Experimentally, unstrained Si (open-framework Si24, Cmcm) has a band gap of 1.3 eV (quasidirect). r2SCANh predicts that open-framework Si (Si24) (Cmcm) (+1.6% uniaxial strain along [001], other dimensions held) has a computed bandgap energy of 1.16 eV. r²SCAN predicts that Cs4Pb2Cl4IBr3 (Amm2) (remark: doubtful) has a k (193 nm) of 0.651. PBEsol gives YSc4Ir5 (P4/mmm) an incompressibility of 175 GPa. PBEsol predicts that Mo2Ag3Co3 (Amm2) (+3% uniaxial strain along [010], other dimensions held) has a density of electronic states g(E) within roughly 0.2 eV on either side of the Fermi level of 1.087 states/eV per atom, a spin polarization near the Fermi level of -1.41 %, a largest atomic spin magnetic moment of 0.792 Bohr magnetons, a strain energy of 8.955 meV/atom and an axial stress under uniaxial loading (tensile positive) of 6.389 GPa. WC predicts that RbTlP (C2/m) has an enthalpy of formation of -0.21 eV per atom. PBEsol gives CsRbOsO4 (C2) a volume per atom of 26.2 A^3/atom. PET-OMat-S (machine-learned potential) predicts that Pb2FeMoO6 (P4/mmm) has a volume per atom of 13.0 A^3/atom. r²SCAN gives ScInN2 (P3m1) an a of 3.593 Å, a unit-cell edge length c of 15.95 Å, a D_calc of 5.246 g/cm³, a mean nearest-neighbor separation of 2.123 Å, a shortest N–X distance (X in the first shell) of 2.079 Å and a distance from nitrogen to the furthest atom in its first coordination sphere of 2.219 Å. OFR2 gives Zn7MgSe7Te (P3m1) (remark: doubtful: it includes the strain energy of another functional's geometry) an enthalpy of formation of -0.77 eV per atom. r²SCAN gives HfTaZr (Imma) (remark: doubtful) an energy relative to the P3m1 phase of 179.9 meV/atom. r²SCAN gives Sc3VIr4 (R-3m) a D_calc of 12.32 g/cm³, a mean nearest-neighbor separation of 2.701 Å, an a of 4.500 Å, a unit-cell edge length c of 22.00 Å and a mean bond length between the Ir site and its 14 nearest neighbours of 2.937 Å. r²SCAN predicts that La4SnPbGe4 (P4/m) has a computed bandgap energy of 0.00 eV. PBEsol gives ScIrNiGe2 (I-4m2) a D_calc of 9.382 g/cm³, a mean nearest-neighbor separation of 2.510 Å, an a of 3.882 Å, a unit-cell edge length c of 10.36 Å and a mean bond length between the Ir site and its 4 nearest neighbours of 2.392 Å. AM05 predicts that MoPd3Rh5 (Imm2) has a density of electronic states g(E) within roughly 0.2 eV on either side of the Fermi level of 1.041 states/eV per atom. PBEsol predicts that Ga2AlP3 (Cm) (+2% biaxial strain in the (010) plane, other dimensions held) has an electron band mass of 0.28 m₀. rVV10 gives HfPd2Se6 (C2/m) a volume per atom of 23.9 A^3/atom.